DFT results

U<sub>4</sub>Te<sub>3</sub>O<sub>4</sub> [I4/mmm] was studied in PBEsol+SOC (remark: doubtful), where its density of states within about 0.4 eV of the Fermi energy equals 1.753 states/eV per atom.
Zn<sub>4</sub>Ir<sub>4</sub>MgLi<sub>3</sub> [Cm] was studied in BLYP, where its density of states within about 0.4 eV of the Fermi energy equals 0.590 states/eV per atom.
Within HSE06+D3(BJ), TaMo3Se6Te2 [Cm] (-2% uniaxial strain along [100]) is found to have a density of states within about 0.4 eV of the Fermi energy of 0.268 states/eV per atom.
Within MS0, Pt<sub>2</sub>WTiSi<sub>2</sub> [P2<sub>1</sub>/m] is found to have a density of states within about 0.4 eV of the Fermi energy of 0.556 states/eV per atom.
Within AM05, Mo3AlC2 [P63/mmc] is found to have a density of states within about 0.4 eV of the Fermi energy of 0.717 states/eV per atom.
MnAu9Co2 [P4/mmm] was studied in DFT (PBEsol), where its density of states within about 0.4 eV of the Fermi energy equals 1.061 states/eV per atom, its near-E<sub>F</sub> spin polarization equals -73.76 % and its maximum local spin moment equals 4.049 μB.
Within DFT (PBEsol), PtNiCo<sub>2</sub>Hf<sub>4</sub> [Pmm2] is found to have a density of states within about 0.4 eV of the Fermi energy of 0.703 states/eV per atom.
VMo<sub>3</sub>S<sub>2</sub>Se<sub>6</sub> [Pm] (-1.2% biaxial strain in the (001) plane) was studied in vdW-DF-C09, where its density of states within about 0.4 eV of the Fermi energy equals 0.303 states/eV per atom.
Within BLYP, In<sub>3</sub>AsSb<sub>2</sub> [P-3m1] (+1.6% uniaxial strain along [0001]) is found to have a density of states within about 0.4 eV of the Fermi energy of 0.545 states/eV per atom.
Within DFT (r2SCAN), TiSc<sub>2</sub>Sr<sub>3</sub>O<sub>9</sub> [P-3m1] is found to have a density of states within about 0.4 eV of the Fermi energy of 0.660 states/eV per atom.
NbHfS<sub>4</sub> [P-3m1] (+1.6% uniaxial strain along [1-100]) was studied in r2SCAN+rVV10, where its density of states within about 0.4 eV of the Fermi energy equals 0.349 states/eV per atom, its total energy per atom referenced to zero strain equals 2.361 meV per atom and its σ (uniaxial, tension positive) equals 2.288 GPa.
Within TASK, Ti<sub>8</sub>Si<sub>2</sub>C<sub>3</sub>N [Cm] (+4.5% shear strain between [001] and [010]) is found to have a density of states within about 0.4 eV of the Fermi energy of 0.408 states/eV per atom.
Au6ZnGa [Fmmm] was studied in vdW-DF3-opt2, where its density of states within about 0.4 eV of the Fermi energy equals 0.284 states/eV per atom.
Li<sub>8</sub>AuCu [I4<sub>1</sub>/a] (+1% biaxial strain in the (001) plane, other dimensions held) was studied in DFT (PBEsol), where its density of states within about 0.4 eV of the Fermi energy equals 0.373 states/eV per atom, its total energy per atom referenced to zero strain equals 0.580 meV per atom and its mean in-plane stress σ<sub>∥</sub> (positive = tensile) equals 0.570 GPa.
Within OFR2, SnPdTi<sub>6</sub> [P3] (remark: doubtful: the average over energy may be far from the value at the Fermi level itself, and can even change the other way) is found to have a density of states within about 0.4 eV of the Fermi energy of 1.155 states/eV per atom.
Within EV93, Pd<sub>5</sub>Pt<sub>6</sub>Si [Cmmm] is found to have a density of states within about 0.4 eV of the Fermi energy of 1.101 states/eV per atom.
CoHfSi [Pnma] (-1% biaxial strain in the (010) plane) was studied in rMS-RPBEl, where its density of states within about 0.4 eV of the Fermi energy equals 0.656 states/eV per atom.
Fe<sub>3</sub>SrBa<sub>2</sub>O<sub>9</sub> [P-3m1] (+2.25% shear strain between [11-20] and [1-100]) was studied in r2SCAN+rVV10 (remark: doubtful: the cells may differ in a second way, such as a distortion that only some of them made, so their differences needn't come from the stated change), where its density of states within about 0.4 eV of the Fermi energy equals 0.140 states/eV per atom, its near-E<sub>F</sub> spin polarization equals 35.61 % and its maximum local spin moment equals 3.316 μB.
Within WC, Ag<sub>2</sub>P<sub>2</sub>S<sub>7</sub> [C2/m] is found to have a density of states within about 0.4 eV of the Fermi energy of 0.586 states/eV per atom.
Al<sub>2</sub>Pt<sub>4</sub>MnCr [P4mm] was studied in MS0, where its density of states within about 0.4 eV of the Fermi energy equals 0.438 states/eV per atom and its maximum local spin moment equals 3.907 μB.
Sn<sub>2</sub>Ta<sub>2</sub>S<sub>7</sub>Se [P3m1] (at 0.5 GPa) was studied in r2SCAN+D3(BJ), where its density of states within about 0.4 eV of the Fermi energy equals 0.300 states/eV per atom.
Within DFT (PBEsol), Sc2CrPt9 [P4/mmm] is found to have a density of states within about 0.4 eV of the Fermi energy of 0.796 states/eV per atom, a near-E<sub>F</sub> spin polarization of 34.60 % and a maximum local spin moment of 2.565 μB.
NbZrHf<sub>2</sub>S<sub>8</sub> [P3m1] (at 6 GPa) was studied in HSE06+D3(BJ), where its density of states within about 0.4 eV of the Fermi energy equals 0.162 states/eV per atom.
Within WC, GaAu<sub>2</sub>Mn [Pmmm] is found to have a density of states within about 0.4 eV of the Fermi energy of 0.494 states/eV per atom and a maximum local spin moment of 3.562 μB.
Within PBEsol+SOC, Ga<sub>3</sub>Y [I4/mmm] is found to have a density of states within about 0.4 eV of the Fermi energy of 0.504 states/eV per atom.
Co2HfZr2S8 [C2/m] (on the lattice of Mn2HfZr2S8) was studied in DFT (LDA), where its density of states within about 0.4 eV of the Fermi energy equals 0.680 states/eV per atom, its near-E<sub>F</sub> spin polarization equals -16.13 % and its maximum local spin moment equals 0.558 μB.
Within SG4, AlAu<sub>3</sub>Pd<sub>3</sub>Ni [Ama2] (remark: doubtful) is found to have a density of states within about 0.4 eV of the Fermi energy of 0.512 states/eV per atom.
Within DFT (r2SCAN), Ti<sub>8</sub>C<sub>2</sub>N<sub>3</sub> [C2/m] (at 12 GPa) is found to have a density of states within about 0.4 eV of the Fermi energy of 0.476 states/eV per atom.
CoAg6Al [P4/mmm] (+1.5% biaxial strain in the (001) plane) was studied in TM, where its density of states within about 0.4 eV of the Fermi energy equals 0.394 states/eV per atom and its maximum local spin moment equals 1.849 μB.
Within DFT (LDA), Cs3KO8 [C2] is found to have a density of states within about 0.4 eV of the Fermi energy of 1.250 states/eV per atom.
Within PBEsol+SOC, Pd<sub>4</sub>FeV [Cmmm] (remark: doubtful) is found to have a density of states within about 0.4 eV of the Fermi energy of 0.802 states/eV per atom, a maximum local spin moment of 2.700 μB and a magnitude of the largest atomic orbital magnetic moment of 0.036 μB.
Co<sub>3</sub>FeHf<sub>2</sub> [P6<sub>3</sub>/mmc] was studied in DFT (LDA), where its density of states within about 0.4 eV of the Fermi energy equals 1.167 states/eV per atom, its near-E<sub>F</sub> spin polarization equals -2.09 % and its maximum local spin moment equals 0.308 μB.